First-principles data

## Ag₇SnSe₆ (space group R3, no. 146)
r2SCAN meta-GGA results
intraband plasma frequency: 1.93 eV
rms band velocity at the Fermi level: 2.09 ×10⁵ m/s
electrical resistivity times electron MFP: 29.7 ×10⁻¹⁶ Ω m²
smallest principal plasma frequency: 1.02 eV
largest principal plasma frequency: 2.25 eV
resistivity–mean free path product along the best axis: 22.5 ×10⁻¹⁶ Ω m²

## TiCrP (space group Pnma)
r2SCAN meta-GGA results
intraband plasma frequency: 1.37 eV
rms band velocity at the Fermi level: 1.91 ×10⁵ m/s
electrical resistivity times electron MFP: 52.8 ×10⁻¹⁶ Ω m²
smallest principal plasma frequency: 1.27 eV
largest principal plasma frequency: 1.51 eV
resistivity–mean free path product along the best axis: 45.6 ×10⁻¹⁶ Ω m²

## Sc₄CuAl₁₂ (space group Im-3m, no. 229)
r2SCAN meta-GGA results
intraband plasma frequency: 3.46 eV
rms band velocity at the Fermi level: 4.97 ×10⁵ m/s
electrical resistivity times electron MFP: 22.1 ×10⁻¹⁶ Ω m²

## Ag₆MnCl₁₂ (space group R-3, no. 148)
r2SCAN+U+rVV10 results
intraband plasma frequency: 0.81 eV
rms band velocity at the Fermi level: 1.38 ×10⁵ m/s
electrical resistivity times electron MFP: 121 ×10⁻¹⁶ Ω m²
smallest principal plasma frequency: 0.77 eV
largest principal plasma frequency: 0.83 eV
resistivity–mean free path product along the best axis: 121 ×10⁻¹⁶ Ω m²

## Cs₂CeThSe₄ (space group P2/m, no. 10)
r2SCAN+rVV10 results
intraband plasma frequency: 1.54 eV
rms band velocity at the Fermi level: 2.03 ×10⁵ m/s
electrical resistivity times electron MFP: 46.1 ×10⁻¹⁶ Ω m²
smallest principal plasma frequency: 1.10 eV
largest principal plasma frequency: 1.79 eV
resistivity–mean free path product along the best axis: 34.3 ×10⁻¹⁶ Ω m²

## Sc2FeAuC (space group P4/mmm)
r2SCAN meta-GGA results
intraband plasma frequency: 3.20 eV
rms band velocity at the Fermi level: 4.67 ×10⁵ m/s
electrical resistivity times electron MFP: 24.2 ×10⁻¹⁶ Ω m²
smallest principal plasma frequency: 2.85 eV
largest principal plasma frequency: 3.79 eV
resistivity–mean free path product along the best axis: 18.6 ×10⁻¹⁶ Ω m²

## V₂CrIr₂CuAl₂ (space group P-4m2, no. 115)
r2SCAN meta-GGA results
intraband plasma frequency: 2.49 eV
rms band velocity at the Fermi level: 2.85 ×10⁵ m/s
electrical resistivity times electron MFP: 25.7 ×10⁻¹⁶ Ω m²
smallest principal plasma frequency: 0.82 eV
largest principal plasma frequency: 2.99 eV
resistivity–mean free path product along the best axis: 18.0 ×10⁻¹⁶ Ω m²

## Ti6TaSn (space group Amm2)
r2SCAN meta-GGA results
intraband plasma frequency: 2.46 eV
rms band velocity at the Fermi level: 2.00 ×10⁵ m/s
electrical resistivity times electron MFP: 17.5 ×10⁻¹⁶ Ω m²
smallest principal plasma frequency: 2.06 eV
largest principal plasma frequency: 2.78 eV
resistivity–mean free path product along the best axis: 12.4 ×10⁻¹⁶ Ω m²

## YMgAgGa (space group F-43m, no. 216)
r2SCAN meta-GGA results
intraband plasma frequency: 5.34 eV
rms band velocity at the Fermi level: 8.56 ×10⁵ m/s
electrical resistivity times electron MFP: 14.8 ×10⁻¹⁶ Ω m²

## Y5In3S (space group P63/mcm)
r2SCAN meta-GGA results
intraband plasma frequency: 1.86 eV
rms band velocity at the Fermi level: 2.37 ×10⁵ m/s
electrical resistivity times electron MFP: 36.8 ×10⁻¹⁶ Ω m²
smallest principal plasma frequency: 1.58 eV
largest principal plasma frequency: 2.34 eV
resistivity–mean free path product along the best axis: 23.6 ×10⁻¹⁶ Ω m²

## Ca₂PdZn₅ (space group Cmcm, no. 63)
r2SCAN meta-GGA results
intraband plasma frequency: 4.17 eV
rms band velocity at the Fermi level: 5.52 ×10⁵ m/s
electrical resistivity times electron MFP: 16.9 ×10⁻¹⁶ Ω m²
smallest principal plasma frequency: 3.81 eV
largest principal plasma frequency: 4.42 eV
resistivity–mean free path product along the best axis: 15.0 ×10⁻¹⁶ Ω m²

## Ca₃Ga₂Si (space group Pnma, no. 62)
r2SCAN meta-GGA results
intraband plasma frequency: 2.35 eV
rms band velocity at the Fermi level: 3.05 ×10⁵ m/s
electrical resistivity times electron MFP: 30.6 ×10⁻¹⁶ Ω m²
smallest principal plasma frequency: 1.18 eV
largest principal plasma frequency: 3.67 eV
resistivity–mean free path product along the best axis: 13.6 ×10⁻¹⁶ Ω m²